Calculated properties

Sc adatom defect in free-standing monolayer WSe₂ (2H phase) by dielectric-dependent range-separated hybrid r2SCAN (remark: such values missed their lab check) -> transition level above valence band (+2/+1) 0.37 eV, transition level below conduction band (+2/+1) 2.21 eV, transition level relative to the vacuum level (+2/+1) -5.40 eV